{"formula": "Cd2Zn2SeTe3", "sg": "P3m1", "case": "I substituting for Te (site 2 of 3), 1 in 12", "xc": "r²SCAN+D3(BJ)-ATM", "computed widest gap near the Fermi level [eV]": 0.678, "computed gap between filled and empty levels [eV]": 0.000}